DFT results

RbZnAlF6 [Imma] was studied in r²SCAN, where its volumetric mass density equals 3.85 g/cc, its energy relative to competing phases equals 9 meV per atom and its cohesive energy equals 4.53 eV atom⁻¹.
Zn2PtO4 [Imma] was studied in r²SCAN, where its net magnetic moment μ equals 0.00 μB/atom.
Within r2SCAN+U+rVV10, MnSnVO6 [Pbcn] is found to have a formation energy from the elements of -2.09 eV atom⁻¹.
Within r²SCAN, SrTa3O4 [I4/mcm] is found to have a formation energy from the elements of -2.19 eV atom⁻¹.
CoTi2Te5 [P63/mmc] was studied in r2SCAN+rVV10, where its volume per atom equals 26.4 Å³ per atom.
LiCaCuGeSe4 [I-4] was studied in r²SCAN, where its volumetric mass density equals 4.43 g/cc, its energy relative to competing phases equals 59 meV per atom and its cohesive energy equals 3.67 eV atom⁻¹.
Within HSE06, with r2SCAN's spin-orbit correction, Al2SbAs [P-4m2] is found to have a calculated bandgap of the PV cell absorber of 1.16 eV.
Within r²SCAN, SrCaS2 [R-3m] is found to have a net magnetic moment μ of 0.00 μB/atom.